DFT results

With RPBE, we obtain for Cu substitution for Ta at the (11-22) TB in WC-type TaN (one solute atom per 0.84 nm²) (remark: not checked against measurements; the solute relaxes over 1 Å off that site) a segregation energy from a substitutional site in bulk TaN (negative if bound) (most stable site) of -2.10 eV.